Calculated properties

With transition-state theory on r²SCAN+rVV10, we obtain for a lone Sn adatom at a step of Ag(100) whose edge runs along a close-packed row (remark: this method missed its lab check on barriers) a k_terrace per path for hopping (T = 25 °C) of 57 s⁻¹, a k_terrace per path for hopping (T = 100 °C) of 7700 s⁻¹, a k_terrace per path for hopping (T = 250 °C) of 2.1e+06 s⁻¹ and a k_terrace per path for hopping (T = 400 °C) of 4.6e+07 s⁻¹.
With transition-state theory on r²SCAN+rVV10, we obtain for a single Fe adatom at a B step (with a triangular microfacet) of Ir(111) (remark: this method missed its lab check on barriers) a k_terrace per path for hopping (T = 25 °C) of 1.2e+08 s⁻¹, a k_terrace per path for hopping (T = 100 °C) of 9.1e+08 s⁻¹, a k_terrace per path for hopping (T = 250 °C) of 9.3e+09 s⁻¹ and a k_terrace per path for hopping (T = 400 °C) of 3.4e+10 s⁻¹.
With transition-state theory on PBEsol with r²SCAN+rVV10's prefactor, we obtain for an adsorbed Zn monomer at a type-B step (triangular microfacet) on Al(111) (remark: the same calculation in r2SCAN+rVV10 missed its lab check on barriers; only a scale, as the barrier is under 3 kT) a k_terrace per path for hopping (T = 100 °C) of 1.3e+11 s⁻¹, a k_terrace per path for hopping (T = 250 °C) of 2.8e+11 s⁻¹ and a k_terrace per path for hopping (T = 400 °C) of 4.3e+11 s⁻¹.
Calculations on a single Rh adatom at an A step (with a square microfacet) of Au(111) with transition-state theory on PBEsol with r²SCAN+rVV10's prefactor (remark: the same calculation in r2SCAN+rVV10 missed its lab check on barriers; the adatom is metastable, as it's lower once it enters or rearranges the surface; only a scale, as the barrier is under 3 kT) yield a k_terrace per path for hopping (T = 400 °C) of 1.2e+11 s⁻¹.